Simulation summary

crystal	system	functional	harmonic frequency [cm^-1]
Si(001)(2×1)-H	band of the Si-H stretch of SiH bonded to three Si (one mode per cell) at the reacting site before the step BH3(g) + H* → BH2* + H2(g) (at a surface Ge atom next to Si), 2.4 nm² supercell	rev-vdW-DF2	2081